Calculated properties

DFT (r2SCAN) predicts that gamma-MoNa2O4 has an activation energy for electron hopping of 0.52 eV.